trigonal ThAlSi₂ in P3̄m1 by GGA-PBEsol => ratio of the resistivity along the least conductive direction to that along the most conductive 3.51, electrical resistivity due to phonon scattering at 300 K along the least resistive direction 17.60 uOhm cm, square-wire resistivity ρ (w = 8 nm, T = 300 K) 30.3 uOhm cm, Drude relaxation time at 300 K 13.5 fs, DFT-PBEsol intraband plasma frequency 3.96 eV, resistivity due to phonon scattering at 77 K, calculated with Ziman's formula 3.11 uOhm cm
Ca2Pt2Cd in Immm by GGA-PBEsol => ratio of the resistivity along the least conductive direction to that along the most conductive 1.59, electrical resistivity due to phonon scattering at 300 K along the least resistive direction 8.61 uOhm cm, square-wire resistivity ρ (w = 8 nm, T = 300 K) 19.2 uOhm cm, Drude relaxation time at 300 K 18.3 fs, DFT-PBEsol intraband plasma frequency 5.00 eV, resistivity due to phonon scattering at 77 K, calculated with Ziman's formula 2.11 uOhm cm
orthorhombic Th₂RhSi₃ in Imm2 by GGA-PBEsol => ratio of the resistivity along the least conductive direction to that along the most conductive 2.22, electrical resistivity due to phonon scattering at 300 K along the least resistive direction 30.62 uOhm cm, square-wire resistivity ρ (w = 8 nm, T = 300 K) 44.7 uOhm cm, Drude relaxation time at 300 K 13.0 fs, DFT-PBEsol intraband plasma frequency 3.02 eV, resistivity due to phonon scattering at 77 K, calculated with Ziman's formula 6.68 uOhm cm
trigonal SrAuSiH in P3m1 by GGA-PBEsol => ratio of the resistivity along the least conductive direction to that along the most conductive 1.54, electrical resistivity due to phonon scattering at 300 K along the least resistive direction 22.71 uOhm cm, square-wire resistivity ρ (w = 8 nm, T = 300 K) 31.7 uOhm cm, Drude relaxation time at 300 K 12.3 fs, DFT-PBEsol intraband plasma frequency 3.67 eV, resistivity due to phonon scattering at 77 K, calculated with Ziman's formula 4.32 uOhm cm
tetragonal Mg₂RhH₂ in I4/mmm by GGA-PBEsol => ratio of the resistivity along the least conductive direction to that along the most conductive 1.35, electrical resistivity due to phonon scattering at 300 K along the least resistive direction 18.10 uOhm cm, square-wire resistivity ρ (w = 8 nm, T = 300 K) 29.3 uOhm cm
LaIr2Si2N in I4/mmm by GGA-PBEsol => ratio of the resistivity along the least conductive direction to that along the most conductive 1.19, electrical resistivity due to phonon scattering at 300 K along the least resistive direction 28.97 uOhm cm, square-wire resistivity ρ (w = 8 nm, T = 300 K) 45.3 uOhm cm